Calculated properties

crystal, space group, system, functional, result
KAgF6, "R-3m, #166", at a pressure of 1.5 GPa, r²SCAN, V/N 14 Å^3/atom
VTiSiC3, "P3m1, #156", +3.6% [11-20]/[1-100] shear strain, AM05, electronic density of states near the Fermi level (within about 0.2 eV) 0.433 states/eV per atom; strain energy Es 4.583 meV per atom; stress in shear 3.614 GPa
Rb3KSe2, P-4m2, -, GGA-PBEsol, static k value 6
Al2ScPd3, "P4/mmm, #123", -, WC, formation energy per atom -0.9 eV/atom
hafnium silicate, "I-4m2, #119", -, LDA, calculated smallest valence-to-conduction band gap at the same k-point 3.829 eV
FeCo4Zn3, "P4/mmm, #123", -, GGA-PBEsol, elastic stiffness constant C13 167.4 GPa; elastic stiffness constant C33 230.0 GPa; elastic stiffness constant C44 144.0 GPa; largest atomic spin magnetic moment 2.698 μB; Poisson's ratio from the Hill-averaged bulk and shear moduli 0.311; longitudinal wave velocity of the polycrystalline aggregate 5.788 km/s
In2GaAlSb2P2, P1, -, WC, me* 0.05 m_e
NaSrP, R-3m, -, HSE06, calculated energy band gap 1.5 eV